Computed values

gallium nitride (GaN), (Mg_{Ga}–Ca_{Ga}) defect complex, charge -1, spin 1/2, about Cs symmetry, nucleus: Ga with 4 N at 1.93 to 1.95 Å, 4.65 Å from the atom with the most spin, mean of 2 alike by r2SCAN on HSE06 geometries (remark: the isotropic part lacks core polarization; in a test radical the isotropic part was over 25% off the all-electron value) → gallium-69 contact hyperfine constant -3.11 MHz, ⁶⁹Ga anisotropic hyperfine parameter b (A∥ = a + 2b) 2.79 MHz
beta-gallium oxide, (v_{O}–Li_{Ga}) defect complex, charge +1, spin 1/2, on the Ga site with 4 O at a mean 1.84 Å and the O site with 3 Ga at a mean 1.91 Å, about C1 symmetry, nucleus: Ga with 4 O at 1.83 to 1.89 Å, 1.89 Å from the atom with the most spin by HSE (remark: the isotropic part lacks core polarization) → gallium-69 contact hyperfine constant -76.1 MHz, ⁶⁹Ga anisotropic hyperfine parameter b (A∥ = a + 2b) 1.34 MHz
gallium arsenide (GaAs), Ta_{i}, charge +2, spin 3/2, about Td symmetry, nucleus: Ga with 4 As at 2.44 to 2.47 Å, 6.22 Å from the atom with the most spin, mean of 12 alike by r2SCAN on HSE06 geometries (remark: the isotropic part lacks core polarization; in a test radical the isotropic part was over 25% off the all-electron value) → gallium-69 contact hyperfine constant 3.08 MHz, ⁶⁹Ga anisotropic hyperfine parameter b (A∥ = a + 2b) 0.15 MHz